First-principles data

With mBEEF, we obtain for cubic RuTlCs2F6 in Fm-3m a net spin moment of 0.10 μB/atom. With r²SCAN, we obtain for cubic Co2NbMg (110) in Fm-3m (8.4-Å-thick slab) a net spin moment of 0.37 μB/atom. With PBEsol+SOC, we obtain for tetragonal Mn3NbTiHf in I4/mmm a net spin moment of 0.22 μB/atom. Calculations on the (100) surface of Mg3MnO4 in I4/mmm (4.3 Å film) with GGA-PBEsol (remark: not the ground state) yield a net spin moment of 0.62 μB/atom. Calculations on a 2D form of monoclinic ReMo4S9Te in Cm (N = 2 layers) with r²SCAN+D3(BJ) yield a net spin moment of 0.03 μB/atom. Calculations on BaLaVO4 in Cmcm with HSE yield a net spin moment of 0.29 μB/atom. Calculations on orthorhombic CoHoGe2 in Cmcm with N12 yield a net spin moment of 0.88 μB/atom. With r²SCAN, we obtain for the (010) surface of MoInO4 in Cmmm (10.2 Å film) a net spin moment of 0.17 μB/atom. Calculations on trigonal Al2EuGe2 (11-20) in P-3m1 (6.3-Å-thick slab) with HSE12 yield a net spin moment of 1.40 μB/atom. With r²SCAN, we obtain for the (11-20) surface of LaRuCo2 in R3m (8.3 Å film) a net spin moment of 1.04 μB/atom. Calculations on tetragonal Co4RuZr5 in P4/mmm with r²SCAN yield a net spin moment of 0.40 μB/atom. Calculations on hexagonal Ni2CoRu (11-20) in P-6m2 (5.1-Å-thick slab) with GGA-PBEsol yield a net spin moment of 0.84 μB/atom. With HSE, we obtain for orthorhombic Ag6Rh2NdLa7 in Fmm2 a net spin moment of 0.07 μB/atom. Calculations on L12 Pd3Fe (311) (6.9-Å-thick slab) with GGA-PBEsol yield a net spin moment of 1.06 μB/atom. Calculations on a (001) film of GdP (about 8 Å thick, with Y for the outermost Gd) with WC yield a net spin moment of 1.17 μB/atom. Calculations on orthorhombic Ag5Ni6Ir in Immm with optPBE-vdW yield a net spin moment of 0.16 μB/atom. With HSE, we obtain for cubic Ni3CoIr4Zr4Hf4 in P-43m a net spin moment of 0.10 μB/atom. With r²SCAN, we obtain for tetragonal Co2CaAs2 in P4/nmm a net spin moment of 0.14 μB/atom. With DFT-LDA, we obtain for triclinic CuCd2P2O8 in P-1 a net spin moment of 0.00 μB/atom. With HSE, we obtain for hexagonal SnFe3Hf2 (10-10) in P63/mmc (4.4-Å-thick slab) a net spin moment of 0.95 μB/atom. Calculations on monoclinic TaVO4 (010) in P21/c (4.7-Å-thick slab) with r²SCAN yield a net spin moment of 0.33 μB/atom. With rev-vdW-DF2, we obtain for orthorhombic Co3Fe2Mn3 in Pmm2 (remark: doubtful) a net spin moment of 0.16 μB/atom. With r²SCAN+rVV10, we obtain for monoclinic Ir4Co4RhTi3 in P2/m a net spin moment of 0.57 μB/atom. With DFT-LDA, we obtain for Ni3Sn-type Pt3U a net spin moment of 0.27 μB/atom. With BEEF-vdW, we obtain for L12 Pd3V (111) (4.4-Å-thick slab) a net spin moment of 0.48 μB/atom. With HSE, we obtain for hexagonal NiCsI3 (10-10) in P63/mmc (20.5-Å-thick slab) (remark: not the ground state) a net spin moment of 0.40 μB/atom. With GGA-PBEsol, we obtain for hexagonal AlMn4C2As (11-20) in P-6m2 (4.4-Å-thick slab) a net spin moment of 1.08 μB/atom. Calculations on orthorhombic IrF4 (100) in Fdd2 (9.4-Å-thick slab) with HISS yield a net spin moment of 0.40 μB/atom. With HSE12s, we obtain for a (101) film of EuAgSeF (about 11 Å thick, with Te for the outermost Se) a net spin moment of 1.75 μB/atom. Calculations on trigonal IrBaSbO6 (11-20) in P312 (5.3-Å-thick slab) with HSE yield a net spin moment of 0.00 μB/atom. Calculations on the (100) surface of BaCrS2 in P4/nmm (4.5 Å film) with r²SCAN yield a net spin moment of 1.00 μB/atom. With HISS, we obtain for orthorhombic Ni3CoFe (001) in Cmcm (5.2-Å-thick slab) (remark: doubtful: the cells may be in different spin or electronic states, so their differences needn't come from the stated change) a net spin moment of 1.57 μB/atom.